When vacancy-compensated Al-doped HfO2 in the antipolar Pbca structure, 12.5% Al on cation sites, 3.12% V_O on O sites (coherent with the (001) plane of the polar phase at 0% biaxial strain, in its own most stable orientation, one SQS supercell (Hf28Al4O62)) is calculated with r2SCAN+rVV10 (remark: not checked against measurements), the shortest edge of the pseudocubic cell is 4.973 Å, the middle edge of the pseudocubic cell is 4.985 Å and the longest edge of the pseudocubic cell is 5.248 Å.

When Be:HfO2 in the non-polar Pbcn phase, with Be on 3.12% of cation sites and compensating V_O on 1.56% of O sites (coherent with the (111) plane of the polar phase at +2% biaxial strain, in its own most stable orientation, one SQS supercell (Hf31BeO63)) is calculated with r2SCAN+rVV10 (remark: not checked against measurements), the shortest edge of the pseudocubic cell is 5.000 Å, the middle edge of the pseudocubic cell is 5.166 Å and the longest edge of the pseudocubic cell is 5.526 Å.

We ran r2SCAN+rVV10 on tetragonal (P42/nmc) Hf0.5Zr0.5O2 with Mg on 6.25% of the cation sites and Ta on 12.5% of the cation sites (stress-free, one quasi-random Hf13Zr13Ta4Mg2O64 cell) (remark: not checked against measurements; the tetragonal cell is distorted, and is tetragonal only on average) and found that its shortest edge of the pseudocubic cell is 5.042 Å, its middle edge of the pseudocubic cell is 5.057 Å and its longest edge of the pseudocubic cell is 5.186 Å.

When polar Pca2₁ HfO2 containing Y on 12.5% of cation sites together with compensating O-site vacancies on 3.12% of O sites (coherent with the (111) plane of the polar phase at 0% biaxial strain, in its own most stable orientation, one SQS supercell (Hf28Y4O62)) is calculated with r2SCAN+rVV10 (remark: not checked against measurements), the shortest edge of the pseudocubic cell is 5.066 Å, the middle edge of the pseudocubic cell is 5.115 Å and the longest edge of the pseudocubic cell is 5.236 Å.

When O-deficient, Ho-doped monoclinic ZrO2 (P21/c), 6.25% of cation sites holding Ho and 1.56% of O sites empty for charge neutrality (unstressed, disorder represented by a single Zr30Ho2O63 quasirandom cell) is calculated with LDA (remark: not checked against measurements), the shortest edge of the pseudocubic cell is 5.120 Å, the middle edge of the pseudocubic cell is 5.182 Å and the longest edge of the pseudocubic cell is 5.268 Å.

When polar orthorhombic (Pca21) Hf0.5Zr0.5O2 with Lu on 6.25% of the cation sites and compensating vacancies on 1.56% of the O sites (clamped to the polar phase's (001) plane at 0% biaxial strain, in its own lowest orientation, one quasi-random Hf15Zr15Lu2O63 cell) is calculated with r2SCAN (remark: not checked against measurements), the shortest edge of the pseudocubic cell is 5.062 Å, the middle edge of the pseudocubic cell is 5.101 Å and the longest edge of the pseudocubic cell is 5.272 Å.

When tetragonal (P42/nmc) Hf0.25Zr0.75O2 with Si on 6.25% of the cation sites (stress-free, one quasi-random Zr23Hf7Si2O64 cell) is calculated with r2SCAN (remark: not checked against measurements), the shortest edge of the pseudocubic cell is 5.069 Å, the middle edge of the pseudocubic cell is 5.070 Å and the longest edge of the pseudocubic cell is 5.244 Å.

We ran LDA on the tetragonal (P42/nmc) phase of ZrO2 doped with Al on 12.5% of cation sites, with 3.12% of the O sites vacant for charge compensation (coherent with the (111) plane of the polar phase at +2% biaxial strain, in its own most stable orientation, one SQS supercell (Zr28Al4O62)) (remark: not checked against measurements; the tetragonal cell is distorted, and is tetragonal only on average) and found that its shortest edge of the pseudocubic cell is 5.033 Å, its middle edge of the pseudocubic cell is 5.058 Å and its longest edge of the pseudocubic cell is 5.162 Å.